## BaCr0.5Co0.5P2O7 [P-1], random alloy
r2SCAN+U results
mixing energy: 1.7 meV/atom
regular solution parameter Ω: 0.074 eV per shared site
total spin moment per atom: 0.00 Bohr magnetons per atom